[r2SCAN meta-GGA] MnNiP (space group Pnma): largest atomic magnetic moment = 3.44 μB, saturation magnetization = 0.00 T, modulus of the electron spin polarization P(EF) = 0.0 %, energy advantage of parallel spin alignment over the best alternative arrangement = -63 meV per magnetic atom
[a study of an altermagnet's splitting in HSE06 (with r2SCAN's k-mesh correction)] RbFeBrCl2 (space group Ibam) (remark: from a coarse k-mesh): mean altermagnetic spin-splitting energy calculated with the HSE06 hybrid functional = 0.060 eV
[r2SCAN+U] potassium manganese gold bromide K₂MnAuBr₆ (space group P2₁/c): volume = 30.5 A^3/atom
[r2SCAN+U] MgFe2F6 (space group Cmmm): total magnetic moment per atom = 0.44 Bohr magnetons per atom
[r2SCAN linear response] Na2V2OS2 (space group I4/mmm), transition: Néel: Weiss constant θ from linear-response Jij = -1018 K, magnon band width W_mag (linear-response method) = 226 meV, magnon velocity vm calculated by the linear-response method = 57.1 km s⁻¹
[GGA-PBE] tantalum vanadium aluminum silicide TaV₂Al₃Si₃ (space group C2): shear modulus μ = 85 GPa, E-modulus = 215 GPa
[r2SCAN+rVV10] palladium chloride Pd₅Cl₁₄ (space group C2/m), gap: HSE06, wavelength: 589, thickness: 500: calculated Kane energy parameter of the lowest vertical band-to-band transition = 0.05 eV
[G0W0 with the Bethe-Salpeter equation (from r2SCAN)] tribarium silicate (Ba₃SiO₅) (space group I4/mcm): calculated optical bandgap at the G0W0/BSE level = 5.07 eV, G0W0-BSE energy of the first direct exciton = 5.10 eV, calculated exciton binding energy included in the optical gap = 0.66 eV